First-principles data

AlIrNbLi [P-42m], +0.8% (100) biaxial strain by r2SCAN meta-GGA => density of states within about 0.4 eV of the Fermi level 0.203 states/eV per atom, energy relative to the unstrained cell 1.448 meV/atom, mean in-plane stress, positive in tension 1.944 GPa
Cu<sub>4</sub>Ni<sub>5</sub>Ge<sub>2</sub>Sb [P3m1] by vdW-DF (remark: doubtful: the cells may differ in a second way, such as a distortion that only some of them made, so their differences needn't come from the stated change) => density of states within about 0.4 eV of the Fermi level 0.494 states/eV per atom
PtHf<sub>2</sub>Zr<sub>2</sub>Se<sub>10</sub> [P3m1] by r²SCAN+rVV10 => hole mass (harmonic mean over directions) 0.862 m_e
Al<sub>3</sub>IrTa<sub>2</sub> [P6<sub>3</sub>/mmc] by r2SCAN meta-GGA => lattice constant a 5.131 Å, lattice constant c 8.034 Å, density 11.52 g/cm³, mean distance to the nearest neighbour 2.631 Å, shortest distance from Ta to its first shell of neighbours 2.870 Å, longest distance from Ta to its first shell of neighbours 3.176 Å